hybrid DFT (HSE06) gives PbICl (Pnma) a calculated band gap of 3.5 eV.